Simulation summary

PBE+D3(BJ) gives an ultrathin sheet of SnGeC₂ (remark: doubtful: the cell and its end members may not have kept one structure) a ΔE_mix vs. isostructural 2D GeC and 2D SnC of 45.86 meV per atom.